DFT results

crystal	case	theory	remark	result
adsorbed indium cluster of 4 atoms on the clean Ta-terminated θ-TaN(0001) surface	most stable configuration found, no reaction with the surface	DFT (PBEsol)	the same calculation in r2SCAN+rVV10 missed its lab check; a larger cell may hold a lower, longer shape	energy per atom to break the cluster up completely into isolated adatoms on the surface 0.35 eV; energy cost of splitting off one atom as an isolated adatom 0.47 eV; average energy per atom needed to remove all atoms of the cluster from the surface to vacuum as free atoms 3.68 eV; E_frag (2 + 2 atoms, fragments adsorbed) 0.72 eV
6-atom Mo cluster on TiN(111), with a full layer of O in the places of the next N, and H on one O in three	most stable configuration found, no reaction with the surface	r2SCAN+rVV10	this method missed its lab check; rests on an intact structure that is metastable against reacting with the surface; an idealized termination	energy per atom to break the cluster up completely into isolated adatoms on the surface 2.10 eV; energy cost of splitting off one atom as an isolated adatom 3.32 eV; formation energy per metal atom (reference: bulk metal) 2.63 eV; average energy per atom needed to remove all atoms of the cluster from the surface to vacuum as free atoms 3.35 eV; E_frag (4 + 2 atoms, fragments adsorbed) 4.04 eV; E_frag (3 + 3 atoms, fragments adsorbed) 5.21 eV
5-atom zinc cluster on the (111) surface of silicon, each top Si atom capped by one H	most stable configuration found, no reaction with the surface	DFT (PBEsol)	the same calculation in r2SCAN+rVV10 missed its lab check	energy per atom to break the cluster up completely into isolated adatoms on the surface 0.36 eV; energy cost of splitting off one atom as an isolated adatom 0.37 eV; formation energy per metal atom (reference: bulk metal) 1.15 eV; average energy per atom needed to remove all atoms of the cluster from the surface to vacuum as free atoms 0.44 eV; E_frag (3 + 2 atoms, fragments adsorbed) 0.85 eV
Ni_4 on the α-cristobalite SiO2(101) surface, surface F concentration 4.9 nm⁻²	most stable configuration found, no reaction with the surface	HSE06+D3(BJ)//r2SCAN+rVV10	the same calculation in r2SCAN+rVV10 missed its lab check; an atom lies within the surface; includes the cost of raising sunken adatoms to the surface; the program warned about an electronic state	energy per atom to break the cluster up completely into isolated adatoms on the surface 1.46 eV
supported Ag_5 cluster on hydroxylated α-Al2O3(0001) at a bridging-OH density of 15.3 nm⁻²	most stable configuration found, no reaction with the surface	rev-vdW-DF2	the same calculation in r2SCAN+rVV10 missed its lab check	energy per atom to break the cluster up completely into isolated adatoms on the surface 1.07 eV; energy cost of splitting off one atom as an isolated adatom 1.17 eV; formation energy per metal atom (reference: bulk metal) 1.22 eV; average energy per atom needed to remove all atoms of the cluster from the surface to vacuum as free atoms 1.54 eV; E_frag (3 + 2 atoms, fragments adsorbed) 1.19 eV
a 6-atom Al cluster on bare monoclinic HfO2(-111)	lowest form found, unreacted with the surface	r2SCAN+rVV10	this method missed its lab check; rests on an intact structure that is metastable against reacting with the surface	energy per atom to break the cluster up completely into isolated adatoms on the surface 0.60 eV; energy cost of splitting off one atom as an isolated adatom 0.91 eV
a 6-atom Al cluster on a free monolayer of MoS2, with one top S in 16 missing	lowest form found, unreacted with the surface	HSE06+D3(BJ)//r2SCAN+rVV10	the same calculation in r2SCAN+rVV10 missed its lab check; each separated part has a vacancy of its own	energy per atom to break the cluster up completely into isolated adatoms on the surface -0.43 eV; E_frag (4 + 2 atoms, fragments adsorbed) -1.80 eV
Ni_6/MgO(100) (clean surface)	most stable configuration found, no reaction with the surface	r2SCAN+rVV10	this method missed its lab check	energy per atom to break the cluster up completely into isolated adatoms on the surface 1.52 eV; energy cost of splitting off one atom as an isolated adatom 1.96 eV; formation energy per metal atom (reference: bulk metal) 1.79 eV; average energy per atom needed to remove all atoms of the cluster from the surface to vacuum as free atoms 3.06 eV; E_frag (4 + 2 atoms, fragments adsorbed) 2.60 eV; E_frag (3 + 3 atoms, fragments adsorbed) 2.82 eV
a 4-atom Au cluster on Ru(0001)	lowest form found, unreacted with the surface	RPBE	the same calculation in r2SCAN+rVV10 missed its lab check; a larger cell may hold a lower, longer shape	energy per atom to break the cluster up completely into isolated adatoms on the surface 0.00 eV; energy cost of splitting off one atom as an isolated adatom -0.05 eV; formation energy per metal atom (reference: bulk metal) -0.29 eV; average energy per atom needed to remove all atoms of the cluster from the surface to vacuum as free atoms 2.75 eV; E_frag (2 + 2 atoms, fragments adsorbed) 0.03 eV
2-atom W cluster on the Ti(0001) surface	most stable configuration found, no reaction with the surface	DFT (PBEsol)	the same calculation in r2SCAN+rVV10 missed its lab check; includes a change of the slab's own moment; the program warned about an electronic state; the slab's magnetism may be an artefact	energy per atom to break the cluster up completely into isolated adatoms on the surface 0.51 eV; energy cost of splitting off one atom as an isolated adatom 1.02 eV; formation energy per metal atom (reference: bulk metal) 1.83 eV; average energy per atom needed to remove all atoms of the cluster from the surface to vacuum as free atoms 7.31 eV